DFT results

Pd2AsTe in P-6m2, (11-20) surface, 6.0 Å film | optB86b-vdW | work function 5.00 eV
tetragonal Nb2Fe(100) slab in I4/mmm, 6.2 Å film | PBEsol | work function 4.07 eV